Calculated properties

SnSiO₄ (space group C2), +1% uniaxial deformation along [010] by DFT-PBE -> calculated minimum vertical band gap 2.431 eV
Si₂GeN₄ (space group P2₁/m) by HSE06@PBE -> calculated minimum vertical band gap 5.376 eV
MgZrN₂ (space group R3̄m) by PBE0@PBE -> calculated minimum vertical band gap 3.975 eV
SiGe (space group Pm), +1.6% uniaxial deformation along [010] by PW91 -> calculated minimum vertical band gap 0.191 eV
WMoSi₄ (space group P2), +4.5% uniaxial deformation along [100] by DFT-r2SCAN (remark: doubtful: the gap is so narrow that the bands may be crossed or inverted) -> calculated minimum vertical band gap 0.478 eV
GaAlN₂ (space group P3m1), -2% equibiaxial strain in (0001) by GW (G0W0@PBE) -> calculated minimum vertical band gap 3.966 eV
MgCd₂ZnS₄ (space group Pm), +1.2% equibiaxial strain in (001) by DFT (LDA) -> calculated minimum vertical band gap 1.449 eV
SnTiO₄ (space group P6₃) by GLLB-SC -> calculated minimum vertical band gap 6.867 eV